Calculated properties

| formula | space group | system | functional | remark | result |
|---|---|---|---|---|---|
| monoclinic InGaZnO<sub>4</sub> | P2/m | native gallium interstitial (Ga<sub>i</sub>), with its cations ordered, net spin 0 μB at charge +3 and 1 μB at charge +2, in a metastable form at charge +3 | DD-r2SCAN | the same atoms are lower as another defect; one charge is never the lowest (negative U); such values missed their lab check | Franck–Condon relaxation energy in charge state +3 after a vertical transition from charge state +2 1.20 eV; S (q = +3, from the q = +2 geometry) 31; effective vibrational energy ħΩ of the charge +3 state along the +3/+2 configuration coordinate 34 meV; effective vibrational energy ħΩ of the charge +2 state along the +3/+2 configuration coordinate 34 meV; PL FWHM (0 K, hole capture, initial charge +2) 0.53 eV |
| amorphous SiO<sub>2</sub> surface with an OH density of 4.1 nm⁻² | - | reaction OctSH → C8H17S* + H* (by S-H scission, opening one of the surface's Si-O bonds; OctSH = 1-octanethiol), 2.90 nm² cell | HSE06-D3(BJ)//r2SCAN+rVV10 | r2SCAN+rVV10 missed its lab check on barriers; a lower path may exist; one patch of a glass that a learned potential made; the slab has a lower form | activation barrier relative to the adsorbed state 1.91 eV; transition-state energy relative to the separated reactants 0.73 eV |
| MeOH adsorbed on chlorinated monoclinic HfO2(-111), with 2.3 terminal Cl and 6.9 bridging Cl per nm² | - | coverage 0.76 per nm², intact | r2SCAN+rVV10 | - | adsorption-induced deformation energy of the surface 0.59 eV; adsorbate distortion energy 0.03 eV; interaction energy of the deformed adsorbate and surface -1.15 eV; nonlocal dispersion component of E<sub>ads</sub> -0.22 eV; ΔE<sub>ZPE</sub> on adsorption 0.08 eV; highest harmonic vibrational frequency of the adsorbate 3451 cm^-1 |
| Si(001)-(2×1):H at an in-plane strain of −3.0% | - | reaction SiH4(g) + H* → SiH3* + H2(g) (exchange with a surface group; the molecule's Si atom gives one of its own H atoms to the leaving group, and takes the surface's) at a surface Si atom, 2.22 nm² cell | r2SCAN+rVV10 | - | Si-Si internuclear distance across the new bond in the optimized product structure 2.34 Å; Si-H bond length of the newly formed bond in the product 1.49 Å |
| CH<sub>2</sub>* + O* -> CH* + OH* on Mo (110) | - | - | rev-vdW-DF2 | - | C-H separation at the saddle point for the dissociating bond 1.57 Å; length of the forming H-O bond in the transition state 1.24 Å; abs(ν<sub>imag</sub>) at the TS, rigid slab 1448 cm^-1; total net Bader charge of the adsorbed species in the TS geometry -1.69 e; zero-point energy correction to the forward activation energy -0.09 eV |